{"formula": "orthorhombic CaSiH", "sg": "Cmcm", "xc": "r2SCAN meta-GGA", "room-temperature resistivity [micro-ohm cm]": 30.9}
{"formula": "cubic BAs", "sg": "F-43m", "xc": "r²SCAN+rVV10", "maximum n⁷p²/(ρv) for Brillouin scattering [10⁻⁹ m² s/kg]": 49.6, "mean refractive index change per unit pressure [10⁻³ per GPa]": -4.09, "maximum stress-optic constant C [per TPa]": 12.4, "maximum acousto-optic figure of merit M_2 for longitudinal waves [10⁻¹⁵ s³/kg]": 10.73}
{"formula": "rhombohedral barium titanium oxide", "measured": "BaTiO3 (tetragonal, P4mm): smallest direct gap 3.05 eV (single crystal, 298 K, from k^2 extrapolation, optical absorption edge)", "xc": "r2SCAN meta-GGA", "calculated minimum direct band gap [eV]": 3.25}
{"formula": "CaCu2O2", "sg": "I41/amd", "xc": "HSE06 hybrid DFT", "calculated minimum direct band gap [eV]": 2.75}